Within r²SCAN, NiGe2O6 (space group P42/mnm) (temperature: 300) is found to have a lattice thermal conductivity along c at 300 K by the Boltzmann equation in r2SCAN of 43.89 W/(m K). NaHf4S7 (space group R3m) was studied in r2SCAN+rVV10, where its spin polarisation of the current, negative for the minority spin equals 0.00 %, its root-mean-square Fermi velocity equals 6.29 10⁵ m/s, its lowest plasma frequency of any direction equals 0.38 eV, its resistivity times mean free path equals 28.8 10⁻¹⁶ Ω m², its resistivity times mean free path, along the best axis equals 19.3 10⁻¹⁶ Ω m² and its plasma frequency along a equals 4.12 eV.